First-principles data

Within DFT-r2SCAN, an O atom (bonded to 3 In; 3.04 Å from the defect) at an O vacancy (charge 0; the missing O was bonded to 4 In; nearest metals In at 1.9 Å, In at 2.1 Å, In at 2.2 Å, In at 2.6 Å and In at 3.6 Å) in a-InGaO (In:Ga = 2:1) (remark: such values missed their lab check; a learned potential made the glass; it may ionize in a larger cell) is found to have a ¹⁷O quadrupolar coupling constant C_Q of 5.38 MHz and an asymmetry parameter of the nuclear quadrupole interaction of 0.63.

An O atom (bonded to 2 Ga and 1 Zn; 2.65 Å from the defect) at interstitial H (charge -1; as a hydroxyl; nearest metals Ga at 2.6 Å, In at 2.6 Å, Ga at 2.6 Å, In at 2.7 Å and Ga at 3.1 Å) in amorphous In-Ga-Zn oxide (In:Ga:Zn = 2:2:1) was studied in DFT-r2SCAN (remark: such values missed their lab check; a learned potential made the glass; it may ionize in a larger cell; metals trap two of the electrons, and in HSE06 such forms are almost never as stable as charge +1), where its ¹⁷O quadrupolar coupling constant C_Q equals 5.18 MHz and its asymmetry parameter of the nuclear quadrupole interaction equals 0.59.

An O atom (bonded to 2 Ga and 1 Zn at 1.83 to 1.94 Å) in amorphous InGaZnO4 of low density (5.24 g/cm³) (defect-free, quenched sample 4) was studied in DFT-r2SCAN (remark: such values missed their lab check; a learned potential made the glass), where its ¹⁷O quadrupolar coupling constant C_Q equals 4.89 MHz and its asymmetry parameter of the nuclear quadrupole interaction equals 0.67.

An O atom (bonded to 2 In and 1 Zn at 2.05 to 2.12 Å) in a-InGaZnO (In:Ga:Zn = 4:1:1) (non-defective cell, melt-quench realization 4) was studied in LAK on r2SCAN geometries (remark: such values missed their lab check; a learned potential made the glass), where its ¹⁷O quadrupolar coupling constant C_Q equals 4.13 MHz.

An O atom (bonded to 2 In and 1 Zn; to 2 In, 1 Ga and 1 Zn without the defect; 3.82 Å from the defect) at interstitial H (charge -1; as H on metal; nearest metals Zn at 1.5 Å, In at 2.0 Å, In at 3.3 Å, Zn at 3.6 Å and In at 3.7 Å) in a-InGaZnO (In:Ga:Zn = 1:1:2) was studied in LAK on r2SCAN geometries (remark: such values missed their lab check; a learned potential made the glass; usually not the lowest form at this charge; includes a lasting rearrangement of the glass), where its ¹⁷O quadrupolar coupling constant C_Q equals 3.38 MHz.

Within HSE06 on r2SCAN geometries, an O atom (bonded to 1 In and 2 Ga at 1.85 to 2.10 Å) in a-InGaO (In:Ga = 1:1) (non-defective cell, melt-quench realization 3) (remark: such values missed their lab check; a learned potential made the glass) is found to have a ¹⁷O quadrupolar coupling constant C_Q of 5.82 MHz.

An O atom (bonded to 1 In, 1 Ga and 1 Zn at 1.86 to 2.10 Å) in amorphous In-Ga-Zn oxide (In:Ga:Zn = 2:1:1) (defect-free, quenched sample 3) was studied in HSE06 on r2SCAN geometries (remark: such values missed their lab check; a learned potential made the glass), where its ¹⁷O quadrupolar coupling constant C_Q equals 5.32 MHz.

An O atom (bonded to 3 In; 2.99 Å from the defect) at interstitial H (charge -1; as H on metal; nearest metals In at 1.9 Å, In at 1.9 Å, Zn at 2.8 Å, Zn at 2.9 Å and In at 3.1 Å) in a-InZnO (In:Zn = 5:1) was studied in LAK on r2SCAN geometries (remark: such values missed their lab check; a learned potential made the glass; usually not the lowest form at this charge; includes a lasting rearrangement of the glass), where its ¹⁷O quadrupolar coupling constant C_Q equals 5.22 MHz.

An O atom (bonded to 1 Ga and 3 Zn; 3.35 Å from the defect) at an O vacancy (charge 0; the missing O was bonded to 1 In and 3 Zn; nearest metals Zn at 1.5 Å, Zn at 1.6 Å, In at 2.0 Å, Zn at 3.1 Å and Ga at 3.6 Å) in a-InGaZnO (In:Ga:Zn = 2:1:2) was studied in LAK on r2SCAN geometries (remark: such values missed their lab check; a learned potential made the glass), where its ¹⁷O quadrupolar coupling constant C_Q equals -3.15 MHz.

Within r2SCAN with semicore states, an O atom (bonded to 1 In, 2 Ga and 1 Zn at 1.87 to 2.31 Å) in a-InGaZnO (In:Ga:Zn = 2:1:3) (non-defective cell, melt-quench realization 1) (remark: such values missed their lab check; a learned potential made the glass) is found to have a ¹⁷O quadrupolar coupling constant C_Q of 2.18 MHz.

Within r2SCAN with semicore states, an O atom (bonded to 2 Ga and 1 Zn at 1.85 to 1.95 Å) (the lower in coupling of 2 such) in a-GaZnO (Ga:Zn = 1:1) (non-defective cell, melt-quench realization 1) (remark: such values missed their lab check; a learned potential made the glass) is found to have a ¹⁷O quadrupolar coupling constant C_Q of -3.08 MHz.

Within HSE06 on r2SCAN geometries, an O atom (bonded to 1 In, 1 Ga and 1 Zn; to 1 In and 2 Ga without the defect; 3.03 Å from the defect) at interstitial H (charge -1; as H on metal; nearest metals Zn at 1.5 Å, Ga at 2.1 Å, In at 3.3 Å, Zn at 3.4 Å and Ga at 3.5 Å) in amorphous In-Ga-Zn oxide (In:Ga:Zn = 1:2:1) (remark: such values missed their lab check; a learned potential made the glass; usually not the lowest form at this charge; includes a lasting rearrangement of the glass) is found to have a ¹⁷O quadrupolar coupling constant C_Q of -4.10 MHz.

An O atom (bonded to 4 In at 2.11 to 2.21 Å) (the higher in coupling of 2 such) in amorphous In2O3 (defect-free, quenched sample 2) was studied in HSE06 on r2SCAN geometries (remark: such values missed their lab check; a learned potential made the glass), where its ¹⁷O quadrupolar coupling constant C_Q equals 2.10 MHz.

Within LAK on r2SCAN geometries, an O atom (bonded to 4 In; to 3 In without the defect; 3.06 Å from the defect) at interstitial H (charge -1; as H on metal; nearest metals In at 1.8 Å, In at 2.0 Å, Ga at 3.2 Å, In at 3.3 Å and Zn at 3.5 Å) in a-InGaZnO (In:Ga:Zn = 10:1:1) (remark: such values missed their lab check; a learned potential made the glass; usually not the lowest form at this charge) is found to have a ¹⁷O quadrupolar coupling constant C_Q of 2.18 MHz.

Within HSE06 on r2SCAN geometries, an O atom (bonded to 2 Ga and 1 Zn; 2.42 Å from the defect) at an O vacancy holding one H (charge -1; as H on metal; the missing O was bonded to 2 Ga and 1 Zn; nearest metals Ga at 1.4 Å, Zn at 1.5 Å, Ga at 2.1 Å, Zn at 3.1 Å and Ga at 3.3 Å) in amorphous Ga-Zn oxide (Ga:Zn = 2:1) (remark: such values missed their lab check; a learned potential made the glass; metals trap two of the electrons, and in HSE06 such forms are almost never as stable as charge +1) is found to have a ¹⁷O quadrupolar coupling constant C_Q of 5.24 MHz.

Within HSE06 on r2SCAN geometries, an O atom (bonded to 2 In and 2 Zn; to 1 In, 1 Ga and 2 Zn without the defect; 2.52 Å from the defect) at interstitial H (charge -1; as H on metal; nearest metals Ga at 1.5 Å, In at 2.3 Å, Zn at 2.5 Å, Zn at 2.5 Å and Zn at 3.1 Å) in a-InGaZnO (In:Ga:Zn = 1:1:4) (remark: such values missed their lab check; a learned potential made the glass; usually not the lowest form at this charge; includes a lasting rearrangement of the glass) is found to have a ¹⁷O quadrupolar coupling constant C_Q of 1.93 MHz.